We ran TASK on Rb2SiAs2 (Ibam) and found that its calculated TASK band gap indirectness (E_dir − E_g) is 0.48 eV.

We ran TASK on monoclinic CsSnCl3 and found that its calculated TASK band gap indirectness (E_dir − E_g) is 0.00 eV.

When LiHg2GaS4 (I-4) is calculated with TASK, the calculated TASK band gap indirectness (E_dir − E_g) is 0.00 eV.

When Ag2SiSe3 (P21/c) is calculated with TASK, the calculated TASK band gap indirectness (E_dir − E_g) is 0.12 eV.

We ran TASK on InSiS3 (I4/m) and found that its calculated TASK band gap indirectness (E_dir − E_g) is 0.19 eV.

When pyrochlore Lu2Ti2O7 is calculated with TASK, the calculated TASK band gap indirectness (E_dir − E_g) is 0.05 eV.

When Ag3F5 (P21/m) is calculated with TASK, the calculated TASK band gap indirectness (E_dir − E_g) is 0.03 eV.

We ran TASK on Zn2GeS4 (I-42m) and found that its calculated TASK band gap indirectness (E_dir − E_g) is 0.18 eV.

We ran TASK on Mg2ZnS3 (Cc) and found that its calculated TASK band gap indirectness (E_dir − E_g) is 0.00 eV.

When Si2Se (Cmcm) is calculated with TASK, the calculated TASK band gap indirectness (E_dir − E_g) is 0.00 eV.

When orthorhombic LaLuO3 is calculated with TASK, the calculated TASK band gap indirectness (E_dir − E_g) is 0.00 eV.

We ran TASK on Sn(SCN)F (Pnma) and found that its calculated TASK band gap indirectness (E_dir − E_g) is 0.17 eV.